Calculated properties

[PBEsol on HSE06 geometries] wurtzite GaN in P63mc, Mn on Ga's site next to Sc on Ga's site, charge 0, spin 2, about Cs symmetry, nucleus: Ga with 4 N at 1.94 to 1.95 Å, 3.28 Å from the atom with the most spin, mean of 2 alike (remark: the isotropic part lacks core polarization): gallium-69 contact hyperfine constant = 16.9 MHz, b(⁶⁹Ga) (axial hf term, A∥ = a + 2b) = 0.81 MHz
[r²SCAN on HSE06 geometries] monoclinic gallium oxide, H interstitial next to Ga-site Zn, charge +1, spin 1/2, on the Ga site with 4 O at a mean 1.84 Å, about C1 symmetry, nucleus: Ga with 4 O at 1.82 to 1.87 Å, 3.25 Å from the atom with the most spin (remark: the isotropic part lacks core polarization; in a test radical the isotropic part was over 25% off the all-electron value): gallium-69 contact hyperfine constant = -29.0 MHz, b(⁶⁹Ga) (axial hf term, A∥ = a + 2b) = 0.68 MHz